DFT results

crystal  symmetry  functional  crystallographic density D_x [g/cm³]  energy relative to competing phases [meV/atom]  cohesive energy (E_coh) [eV/atom]
K2(NH2)Br  Cmm2  r²SCAN  2.41  30  3.00